| Compound | Space group | Functional | Electric field gradient Vzz at Sr [×10²¹ V/m²] | Sr quadrupolar asymmetry parameter ηQ | Modulus of the strontium nuclear quadrupole coupling e²Qq/h [MHz] | Highest pure quadrupole resonance frequency of strontium [MHz] | Electric field gradient Vzz at Al [×10²¹ V/m²] | Al quadrupolar asymmetry parameter ηQ |
|---|---|---|---|---|---|---|---|---|
| Al1 Sb4 Sr4 | P4₂/nmc, no. 137 | r²SCAN+rVV10 | -1.78 | 0.38 | 13.1 | 2.16 | 0.27 | 0.00 |